Calculated properties

Crystal	Space group	Case	Method	Remark	Result
defect spinel Zn₂Ti₃O₈	-	Tiᵢ center	r2SCAN with HSE06 band edges	further charges may be stable	transition level below conduction band (+2/+1) 0.18 eV
BiClTe on In2Se3-oct	-	-	r2SCAN+rVV10 with HSE06 band edges	-	electron barrier from the lower sheet into the upper 0.717 eV
KCu₃Te₂ (potassium copper telluride)	C2/m, #12	Hᵢ center	hybrid DFT (HSE06)	-	transition level above valence band (0/-1) 0.15 eV; transition level below conduction band (0/-1) 1.20 eV
mercuric sulfide	Fddd, #70	-	r2SCAN+rVV10	-	field gradient Vzz (Hg) -58.2 ×10²¹ V/m²; field gradient's asymmetry (Hg) 0.43; quadrupole coupling size (Hg) 545 MHz; highest NQR line (Hg) 281 MHz
Sc3CoSn	P63/mmc	-	DFT (r2SCAN)	-	quadrupole coupling size (Co) 67.6 MHz; highest NQR line (Co) 14.5 MHz; field gradient Vzz (Sn) -8.30 ×10²¹ V/m²; field gradient's asymmetry (Sn) 0.00
CsCdP₃O₉	Pnma, #62	at 300 kelvin	DFT (r2SCAN)	-	lattice thermal conductivity (b) 0.98 W/(m K); lattice thermal conductivity (c) 0.98 W/(m K)
CdSnAsP	Cc, #9	-	r2SCAN+rVV10	-	rms displacement at 298 K (Cd, a) 0.126 Å; rms displacement at 298 K (Cd, b) 0.126 Å; rms displacement at 298 K (Cd, c) 0.130 Å; rms displacement at 298 K (Sn, a) 0.102 Å; rms displacement at 298 K (Sn, b) 0.103 Å; rms displacement at 298 K (Sn, c) 0.098 Å
C₄₉-TiSi₂/AlGaAs₂ (001) Schottky junction	-	-	DFT (r2SCAN)	-	interface energy 0.42 J/m²
In₀.₀₆₂₅Al₀.₄₃₇₅Ga₀.₅N–In₀.₁₈₇₅Ga₀.₈₁₂₅N heterointerface on GaN(101̄0)	-	-	HSE06+SOC	this method failed a lab check: barrier for holes	hole barrier from the first layer into the second -0.400 eV
Hf3MnIr2	P4/mmm	-	DFT (r2SCAN)	-	energy above hull 72 meV/atom
TlPdTc2O8	P-1	-	r2SCAN shifted to the HSE06 gap	-	theoretical onset above band gap 0.01 eV; onset of direct absorption at 10 per μm 1.40 eV; direct absorption at 589 nm 22 per μm; efficiency of an ideal solar cell 0.5 μm thick by direct absorption 32.9 %
amorphous Ti₀.₉Y₀.₁O₁.₉₅/SiGe₃ interface	-	-	r2SCAN with hybrid band edges	a learned potential made the glass; this method failed its lab check	electron barrier 1.003 eV